DFT results

nitrogen-on-oxygen substitutional defect in amorphous indium-gallium-zinc oxide (In:Ga:Zn molar ratio of 2:1:3), at an O site originally bonded to Ga at 1.87 Å, Zn at 1.97 Å, Zn at 2.02 Å, Zn at 2.20 Å by HSE06 (remark: a learned potential made the glass; not checked against measurements, and a related check on crystals missed; a single hole may be bound too weakly; one site in one model) → effective U of the defect -0.04 eV
the gas-phase ligand exchange NbCl5 + Zn(C2H5)2 → Nb(C2H5)Cl4 + Zn(C2H5)Cl by ωB97M-V//ωB97X-D3(BJ) (remark: not checked against measurements) → 298 K reaction enthalpy -65.1 kJ mol⁻¹, reaction free energy ΔG at 100 °C and 1 bar -66.6 kJ mol⁻¹, reaction free energy ΔG at 200 °C and 1 bar -67.3 kJ mol⁻¹, reaction free energy ΔG at 300 °C and 1 bar -68.0 kJ mol⁻¹, reaction free energy ΔG at 400 °C and 1 bar -68.7 kJ mol⁻¹
the gas-phase reaction MgCp2(NH2Me) → MgCp2 + MeNH2 by a collision-limit estimate on r2SCAN-D4//PBE0-D3(BJ) (remark: not checked against measurements) → log10 of the upper limit to the high-pressure-limit rate constant (s⁻¹) at 200 °C 12.0, log10 of the upper limit to the high-pressure-limit rate constant (s⁻¹) at 300 °C 12.9
gaseous SiMe(vinyl), name: methyl(vinyl)silicon by ωB97X-D3(BJ) → Hirshfeld atomic charge of Si 0.21 e, sum of Hirshfeld atomic charges over the CH3 ligand -0.11 e, total Hirshfeld charge on the vinyl (C2H3) moiety -0.10 e
diamond cubic Si (Fd-3m), interstitial Tc, charge -1, spin 1, about Td symmetry, nucleus: Si with 4 Si at 2.35 to 2.36 Å, 8.17 Å from the atom with the most spin, mean of 12 alike by HSE06 (remark: sensitive to the k-mesh; the isotropic part lacks core polarization) → smallest-magnitude principal value of the ²⁹Si hyperfine tensor -2.23 MHz, intermediate-magnitude principal value of the ²⁹Si hyperfine tensor -2.25 MHz, largest-magnitude principal value of the ²⁹Si hyperfine tensor -2.83 MHz
dissociative electron ionisation of an isolated BrCl molecule (products: Br, Cl⁺, 2 e⁻) by B2GP-PLYP-D3(BJ)//ωB97X-D3(BJ) (remark: not checked against measurements) → 0 K thermochemical threshold energy 14.94 eV
bare amorphous HfO2, reaction Hf* + Hhfac(g) → Hf(hfac)* + H* (on O) at a top Hf atom (originally bonded to 5 O), 1.19 nm² cell by r2SCAN+rVV10 (remark: not checked against measurements; one patch of a glass that a learned potential made) → reaction energy of ligand uptake -3.40 eV
otherwise clean Al0.25Ga0.75N(10-10), reaction Mg(C5H5)2(g) + NH2* → NH(MgC5H5)* + C5H6(g) (exchange with a surface group; the two bonds swap partners) at a surface Ga atom, a neighbouring N bears H, 1.29 nm² cell by RPBE//r2SCAN+rVV10 (remark: not checked against measurements; one random arrangement of the alloy) → E$_{rxn}$ (separated products vs. separated reactants) -0.94 eV, reaction energy from separated reactants to adsorbed products, before desorption -0.70 eV, product desorption energy -0.24 eV